First-principles data

Q: What does HSE give for Cs2SbCl4F2 (P-1)?
A: The magnitude of the largest Sb magnetic moment within atomic spheres is 0.13 μB and the magnitude of the largest Cl magnetic moment within atomic spheres is 0.11 μB.

Q: What does HSE give for BaGdCuFeO5 (P4mm)?
A: The magnitude of the largest Gd magnetic moment within atomic spheres is 6.90 μB, the magnitude of the largest Fe magnetic moment within atomic spheres is 3.75 μB, the magnitude of the largest Cu magnetic moment within atomic spheres is 0.68 μB and the magnitude of the largest O magnetic moment within atomic spheres is 0.23 μB.